[DFT (r2SCAN)] Sc4Hf4C6Bi (P2/m): formation energy = -0.91 eV/atom
[DFT (r2SCAN)] RuW₃Hf₂ (R3̄m): volume = 17.7 Å³/atom